DFT results

compound & space group & case & functional & remark & result \\
\hline
Cu$_4$Cd$_2$Sn$_2$Te$_7$S & Cm, no. 8 & - & PET-OMAD-S (machine-learned potential) & - & B$_0$ 50 GPa \\
AuSe & C2/m, no. 12 & (010) slab, 7.5 Å film & DFT (r2SCAN) & doubtful: it includes the strain energy of another functional's geometry & surface energy per unit area 0.83 J/m² \\